First-principles data

With transition-state theory on optB88-vdW//r2SCAN+rVV10, we obtain for tetraisopropoxohafnium adsorbed on amorphous HfO2 with 6.7 OH per nm² (2.39 nm² cell) (remark: not checked against measurements; one patch of a glass that a learned potential made) a molecular desorption activation energy from the local Arrhenius slope at 250 °C of 3.30 eV, a log10 of the molecular desorption rate constant in s⁻¹ at 150 °C of -15.8, a log10 of the molecular desorption rate constant in s⁻¹ at 250 °C of -8.3, a log10 of the molecular desorption rate constant in s⁻¹ at 350 °C of -3.2 and a log10 of the molecular desorption rate constant in s⁻¹ at 450 °C of 0.5.
Calculations on (cyclopentadienyl)tris(dimethylamido)hafnium adsorbed on a full inhibitor layer of (dimethylamino)dimethyl(octyl)silane (bound by SiMe2(nOct)(NMe2) → SiC12H28N* + ½ H2; 1.3 per nm²), less one molecule per cell, on pristine Cu(111) (1.48 nm² of surface per supercell) with transition-state theory on r2SCAN+rVV10 (remark: not checked against measurements; with estimated vibrations) yield a molecular desorption activation energy from the local Arrhenius slope at 250 °C of 1.31 eV, a log10(A_des / s⁻¹) for molecular desorption at 250 °C of 19.1, a log10 of the molecular desorption rate constant in s⁻¹ at 150 °C of 3.4, a log10 of the molecular desorption rate constant in s⁻¹ at 250 °C of 6.5 and a log10 of the molecular desorption rate constant in s⁻¹ at 350 °C of 8.5.
Calculations on MoCl5 adsorbed on a full inhibitor layer of 1,2-ethanedithiol (bound by ethanedithiol → C2H5S2* + ½ H2; 3.4 per nm²) on clean (100) surface of TiN (1.78 nm² of surface per supercell) with transition-state theory on rev-vdW-DF2//r2SCAN+rVV10 (remark: not checked against measurements; it binds more strongly between the inhibitors; its electronic state is in doubt; the adsorbed precursor is ionized, so this holds only at about one per cell; the reference layer relaxed to a lower form; with estimated vibrations) yield a molecular desorption activation energy from the local Arrhenius slope at 400 °C of 1.34 eV, a log10 of the molecular desorption rate constant in s⁻¹ at 250 °C of 3.9, a log10 of the molecular desorption rate constant in s⁻¹ at 400 °C of 6.8 and a log10 of the molecular desorption rate constant in s⁻¹ at 550 °C of 8.6.
Calculations on H2O adsorbed on a full inhibitor layer of butanoic acid (bound by nPrCOOH → C4H7O* + O* + ½ H2; 4.0 per nm²) on pristine W(110) (1.48 nm² of surface per supercell) with transition-state theory on optB88-vdW//r2SCAN+rVV10 (remark: r2SCAN+rVV10 missed its lab check on layers' densities and losses) yield a molecular desorption activation energy from the local Arrhenius slope at 250 °C of 0.34 eV, a log10 of the molecular desorption rate constant in s⁻¹ at 150 °C of 12.1 and a log10 of the molecular desorption rate constant in s⁻¹ at 250 °C of 12.9.
Calculations on H2O adsorbed on a full inhibitor layer of butanoic acid (bound by nPrCOOH + OH* → C4H7O2* + H2O; 3.4 per nm²) on amorphous SiO2 with 4.1 OH per nm² (1.45 nm² cell) with transition-state theory on ωB97M-V//r2SCAN+rVV10 (remark: r2SCAN+rVV10 missed its lab check on layers' densities and losses; one patch of a glass that a learned potential made; the slab has a lower form) yield a molecular desorption activation energy from the local Arrhenius slope at 250 °C of 0.40 eV, a log10 of the molecular desorption rate constant in s⁻¹ at 150 °C of 11.3, a log10 of the molecular desorption rate constant in s⁻¹ at 250 °C of 12.2 and a log10 of the molecular desorption rate constant in s⁻¹ at 350 °C of 12.8.
Calculations on bis(cyclopentadienyl)cobalt adsorbed on a full inhibitor layer of aniline (bound by aniline → C6H6N* + ½ H2; 1.9 per nm²), less one molecule per cell, on pristine Ru(0001) (1.57 nm² of surface per supercell) with transition-state theory on r2SCAN+rVV10 (remark: not checked against measurements; with estimated vibrations) yield a molecular desorption activation energy from the local Arrhenius slope at 250 °C of 1.61 eV, a log10(A_des / s⁻¹) for molecular desorption at 250 °C of 17.8, a log10 of the molecular desorption rate constant in s⁻¹ at 150 °C of -1.3, a log10 of the molecular desorption rate constant in s⁻¹ at 250 °C of 2.4 and a log10 of the molecular desorption rate constant in s⁻¹ at 350 °C of 4.8.
Calculations on H2O adsorbed on a full inhibitor layer of acetic acid (bound by AcOH + OH* → C2H3O2* + H2O; 3.8 per nm²) on disordered RuO2 on Ru(0001) with an OH density of 3.8 nm⁻² (ruthenium native-oxide model) (1.57 nm² of surface per supercell) with transition-state theory on rev-vdW-DF2//r2SCAN+rVV10 (remark: r2SCAN+rVV10 missed its lab check on layers' densities and losses; its electronic state is in doubt; one patch of a glass that a learned potential made) yield a molecular desorption activation energy from the local Arrhenius slope at 250 °C of 1.04 eV, a log10 of the molecular desorption rate constant in s⁻¹ at 150 °C of 4.9, a log10 of the molecular desorption rate constant in s⁻¹ at 250 °C of 7.3, a log10 of the molecular desorption rate constant in s⁻¹ at 350 °C of 8.9 and a log10 of the molecular desorption rate constant in s⁻¹ at 450 °C of 10.0.
With transition-state theory on rev-vdW-DF2//r2SCAN+rVV10, we obtain for bis(acetylacetonato)dioxomolybdenum adsorbed on a full inhibitor layer of aniline (bound by aniline + OH* → C6H6N* + H2O; 4.5 per nm²), less one molecule per cell, on OH-terminated amorphous Al2O3 (7.2 OH nm⁻²) (1.11 nm² of surface per supercell) (remark: not checked against measurements; crowded by its periodic images; one patch of a glass that a learned potential made; the slab has a lower form; with estimated vibrations) a molecular desorption activation energy from the local Arrhenius slope at 250 °C of 0.62 eV, a log10 of the molecular desorption rate constant in s⁻¹ at 150 °C of 11.2 and a log10 of the molecular desorption rate constant in s⁻¹ at 250 °C of 12.6.
With transition-state theory on r2SCAN+rVV10, we obtain for MoCl5 adsorbed on Mo(110)-(2×1)-O (0.5 ML, threefold hollow sites) (1.12 nm² of surface per supercell) (remark: not checked against measurements; includes a rearrangement of the surface; the adsorbed molecule has a nearly broken bond) a molecular desorption activation energy from the local Arrhenius slope at 250 °C of 3.24 eV, a log10(A_des / s⁻¹) for molecular desorption at 250 °C of 17.7, a log10 of the molecular desorption rate constant in s⁻¹ at 150 °C of -21.0, a log10 of the molecular desorption rate constant in s⁻¹ at 250 °C of -13.5, a log10 of the molecular desorption rate constant in s⁻¹ at 350 °C of -8.5 and a log10 of the molecular desorption rate constant in s⁻¹ at 450 °C of -5.0.